First-principles data

SCAN0 gives Na3TaS4 (I-42m) a calculated bandgap of 4.71 eV.
HSE12 gives ordered ScTe0.5S0.5 (P4/mmm) a calculated bandgap of 0.00 eV.
GW (G0W0@HSE06) gives Ge4Zn2O4Br3Cl (P1) (at 4 GPa) a calculated bandgap of 3.47 eV.
DFT-r2SCAN predicts that GaAl4AsSb4 (Imm2) (external pressure of 2 GPa) has a calculated bandgap of 1.00 eV.
DFT-r2SCAN predicts that Nb2Rh3 (Immm) has a calculated bandgap of 0.00 eV.
vdW-DF2 predicts that Ta3Mo5 (Imm2) (at 2 GPa) has a calculated bandgap of 0.00 eV.
HSE06+D3(BJ) gives MoWZr2S8 (P3m1) a calculated bandgap of 0.00 eV.
DFT-HSE06 gives HfZr3Ni2Ge2Si2 (Cm) a calculated bandgap of 0.00 eV.